F/Rh(100) (fcc Rh) at 7.8 F atoms/nm² after random deposition and annealing, averaged over 2 configurations, surface cell area 116 Å²
functional: r2SCAN meta-GGA
mean interatomic distance of bonded Rh–F pairs linking added atoms and substrate: 2.06 Å

amorphous SiO2 of low density, one CH4 molecule, at one cell's lowest site, centred 3.5 Å from the nearest atom of the undisturbed glass, closest contact H to O 2.76 Å
functional: rev-vdW-DF2 on r2SCAN+rVV10 geometries
remark: not checked against measurements; the glass is a bond-switching model
ΔE<sub>sol</sub> (free gas → dissolved state, negative if exothermic): -0.29 eV